Calculated properties

Q: What does HSE06 give for a (Si2Ga)≡N• dangling bond near the Si3N4/polar Al0.25Ga0.75N interfaces (1.4 Å into the amorphous Si3N4 from interface 1, the metal face, (0001), of Al0.25Ga0.75N against Si3N4) (remark: one site in one model; shallow levels aren't counted)?
A: The stable charge state at the VBM of Al0.25Ga0.75N is 0.00 e and the favored charge state under n-type-limit conditions, EF = EC of Al0.25Ga0.75N is -1 e.

Task: estimate the HISS result for an H interstitial near where Al2O3 meets the (0001) face of Al0.25Ga0.75N (5.0 Å into the Al0.25Ga0.75N from interface 2, the N face, (000-1), of Al0.25Ga0.75N against Al2O3, bonded to 1 Ga + 1 N at charge +1, bonded to 1 Al + 2 Ga at charge -1) (remark: one site in one model; shallow levels aren't counted).
Answer: stable charge state at the VBM of Al0.25Ga0.75N 1 e and favored charge state under n-type-limit conditions, EF = EC of Al0.25Ga0.75N -1 e